1. near-interfacial H_i defect in an a-Al2O3/a-In3GaZn2O8 stack, 0.5 Å inside a-In3GaZn2O8 from interface 1, coordinated by 1 O (q = +1) or by 1 Ga and 1 Zn (q = -1): HISS (remark: one site in one model; one charge is only metastable; the same calculation in HSE06 missed its lab check) (+1/0) charge transition level above the a-In3GaZn2O8 VBM 6.28 eV, (+1/-1) charge transition level above the a-In3GaZn2O8 VBM 4.42 eV
2. V_O with 2 added F near the a-HfO2/a-In3GaZn2O8 interface, 0.0 Å into the a-HfO2 from interface 2: r²SCAN (remark: one site in one model; one charge is only metastable; the glass itself may hold the carrier; the same calculation in HSE06 missed its lab check) (+2/0) charge transition level above the a-In3GaZn2O8 VBM -0.22 eV